Q: What does r2SCAN+rVV10 give for the (1 1 0) face of tetragonal Cu₆TaNbTe₈ in No. 115?
A: The E_surf is 0.6 J/m².

Task: estimate the PBEsol result for the (010) surface of Hf4PdCu in Cmmm.
Answer: E_surf 1.9 J/m²

Task: estimate the r2SCAN+rVV10 result for the (0 1 0) face of orthorhombic Tl₂Ag₂GeTe₄ in No. 42.
Answer: E_surf 0.3 J/m²

Task: estimate the r2SCAN+rVV10 result for the (0001) face of trigonal Al₂CS in No. 164.
Answer: E_surf 0.1 J/m²

Task: estimate the r2SCAN result for the (10-11) face of hexagonal Sc₄InN₃ in No. 194.
Answer: E_surf 1.6 J/m²

Task: estimate the r2SCAN result for the (211) surface of Ta2Co in I4/mcm (no spin).
Answer: E_surf 2.8 J/m²

Task: estimate the LDA result for the (041) surface of ScGe2 in Cmcm.
Answer: E_surf 1.5 J/m²

Task: estimate the r2SCAN result for the (1 0 1) face of monoclinic Ho₅CuS₄ in No. 12.
Answer: E_surf 0.8 J/m²

Task: estimate the r2SCAN result for the (01-18) face of rhombohedral Ti₃VC₄ in No. 166.
Answer: E_surf 1.6 J/m²

Task: estimate the r2SCAN result for the (10-17) surface of Pd4Ag3 in R-3m.
Answer: E_surf 1.3 J/m²

Q: What does r2SCAN give for the (0 0 1) face of orthorhombic GaPSe₂S₂ in No. 16?
A: The E_surf is 0.0 J/m².

Task: estimate the r2SCAN result for the (20-21) face of hexagonal ScTi in No. 187.
Answer: E_surf 1.5 J/m²

Task: estimate the r2SCAN result for the (310) surface of SrIr4B4 in P42/n.
Answer: E_surf 1.7 J/m²

Task: estimate the r2SCAN+rVV10 result for the (2 1 1) face of tetragonal MgIn₂SnAs₄ in No. 121.
Answer: E_surf 0.8 J/m²

Q: What does r2SCAN give for the (1 2 1) face of tetragonal CoBe₄ in No. 87 (non-spin-polarized)?
A: The E_surf is 2.5 J/m².

Task: estimate the r2SCAN result for the (10-14) face of rhombohedral Zr₃TaFe₈ in No. 160.
Answer: E_surf 2.5 J/m²

Q: What does r2SCAN give for the (111) surface of La3Bi3O11 in Pn-3?
A: The E_surf is 0.4 J/m².

Q: What does r2SCAN give for the (2 0 -1) face of monoclinic Mg₅Pd₂Ga₅ in No. 12 (remark: perhaps lowered by a distortion)?
A: The E_surf is 0.8 J/m².

Task: estimate the r2SCAN+rVV10 result for the (101) surface of La2O2(SO4) in C2/c.
Answer: E_surf 0.9 J/m²

Q: What does r2SCAN give for the (3 1 1) face of cubic Mn₃Sn in No. 225?
A: The E_surf is 1.2 J/m².

Task: estimate the r2SCAN result for the (2 0 -1) face of monoclinic Ta₃Nb₇ in No. 12.
Answer: E_surf 2.3 J/m²

Task: estimate the r2SCAN+rVV10 result for the (1 1 1) face of zinc rhodium oxide spinel.
Answer: E_surf 2.0 J/m²

Q: What does r2SCAN give for the (1 0 0) face of orthorhombic antiperovskite Ca₃GeO in No. 62?
A: The E_surf is 0.8 J/m².

Task: estimate the r2SCAN result for the (132) surface of Ir2ZrSi in Cmcm.
Answer: E_surf 2.2 J/m²

Task: estimate the r2SCAN result for the (1 1 1) face of cubic V₃Co in No. 223 (non-spin-polarized).
Answer: E_surf 3.3 J/m²

Q: What does r2SCAN give for the (10-11) surface of PrRh6Ge4 in P-6m2?
A: The E_surf is 1.8 J/m².

Q: What does r2SCAN give for the (2 1 1) face of cubic terbium metal in No. 229?
A: The E_surf is 0.8 J/m².

Q: What does PBEsol give for the (20-21) face of hexagonal LaMgGa in No. 189?
A: The E_surf is 1.1 J/m².

Task: estimate the r2SCAN result for the (111) surface of Mo7Tc in P4/mmm.
Answer: E_surf 3.3 J/m²

Q: What does r2SCAN+rVV10 give for the (1 0 1) face of tetragonal MgZnSn₂Sb₄ in No. 82?
A: The E_surf is 0.6 J/m².

Q: What does r2SCAN+rVV10 give for the (112) surface of stannite Cu2HgGeTe4 in I-42m?
A: The E_surf is 0.5 J/m².

Q: What does r2SCAN+rVV10 give for the (0 1 0) face of wallisite TlPbCuAs₂S₅?
A: The E_surf is 0.3 J/m².